Simulation summary

Crystal; Symmetry; Functional; ΔE relative to P41212 [meV per atom]
quartz (silicon dioxide); P3_221, no. 154; vdW-DF-C09; -19.39